First-principles data

BaMgAg2Au in Imm2 by r²SCAN → nearest neighbours (Ag–Ag) 2.79 Å, nearest neighbours (Mg–Au) 2.79 Å, nearest neighbours (Ba–Au) 3.41 Å
ZrScCa2Sb4 in No. 10 by r2SCAN+rVV10 → permittivity at 633 nm (ε1) 1.2, permittivity at 633 nm (ε2) 9.1
BaSeO4 in No. 14 by r²SCAN → electron effective mass 0.58 electron masses
Al2Pt5Y in No. 139 by r²SCAN → bulk modulus 190 GPa
SrCo2P4 in I4/mmm by r²SCAN → colour CIELAB (L*) 71, colour CIELAB (a*) 1, colour CIELAB (b*) -4, colour CIELAB (C*) 4
abhurite (Sn21O20H14Cl16), 119Sn nuclear gamma resonance (NGR) spectrum by r²SCAN → mean isomer shift against CaSnO3 or SnO2 3.36 mm/s
BiLaSr in No. 129 by r2SCAN+rVV10 → unscreened plasma energy of free electrons 2.30 eV, least unscreened plasma energy over polarisations 0.70 eV, lowest plasmon 11.09 eV, sunlight absorbed by an opaque piece 59 %, daylight through a 10 nm film 43 %, width of hyperbolic range 0.07 eV
Cu4RhCa in No. 216 by r²SCAN → absorption of a small sphere in water (400 to 700 nm) 15 μm²/μm³, absorption of a small sphere in water (700 to 1350 nm) 3.5 μm²/μm³